According to RPBE on r²SCAN geometries, Co impurity in RhSi (rhodium silicide) (#62) (element-rich limits at μ$_{i}$ = μ$_{i}$(pure element) or where a vacancy formation energy reaches zero, other compounds neglected) (remark: the same calculation in r2SCAN missed its lab check) has an equilibrium activation energy for diffusion by the Si vacancy mechanism, relative to its most stable site (Rh-rich limit) of 1.97 eV and a Q (V_Si mechanism, equilibrium, Si-rich, from the most stable site) of 6.71 eV.